At the r2SCAN level, Sr(N3)2(010) surface (Fddd) (terminated by 2 N over SrN2, from the bulk band edges) shows a VBM depth below vacuum of 6.19 eV.
At the r2SCAN level, a (001) slab of SrMgPdSn2 intermetallic (P4/nmm) (terminated by a half-occupied layer of Sr over Pd) shows a work function of 2.61 eV.
At the r2SCAN+rVV10 level, a random alloy of CuGaTe0.5Se1.5 (I-42d) shows a mean separation between nearest-neighbor copper and tellurium atoms of 2.53 angstrom, a mean separation between nearest-neighbor copper and selenium atoms of 2.41 angstrom, a mean separation between nearest-neighbor gallium and tellurium atoms of 2.59 angstrom and a mean separation between nearest-neighbor gallium and selenium atoms of 2.44 angstrom.
According to HSE06, interstitial Mn in wurtzite AlN (P63mc) has a FWHM at room temperature of the luminescence from electron capture by a centre of charge +2 of 0.59 eV.